Na₂WO₄ (sodium tungstate) (space group Cmcm) was studied in r2SCAN, where its theoretical density equals 4.65 g/cm³ and its cohesive energy Ec equals 5.36 eV/atom.

Within r2SCAN, CaBeO2 (space group P3121) is found to have a theoretical density of 3.21 g/cm³, an E_hull (compound itself excluded from the hull) of 33 meV per atom and a cohesive energy Ec of 5.96 eV/atom.

Ir₃AuSn₄ (space group P6₃/mmc) was studied in r2SCAN, where its theoretical density equals 12.82 g/cm³, its cohesive energy Ec equals 4.97 eV/atom and its electronic density of states at the Fermi level N(EF) equals 0.368 per eV per atom.

rock-salt strontium telluride (no spin) was studied in r2SCAN+rVV10, where its theoretical density equals 4.83 g/cm³ and its cohesive energy Ec equals 4.26 eV/atom. As measured, SrTe (Fm-3m) has a cohesive energy of 660 kJ/mol, or 3.42 eV per atom (heats of formation). As measured, SrTe (rock-salt, Fm-3m) has a density of 4.83 g/cm³.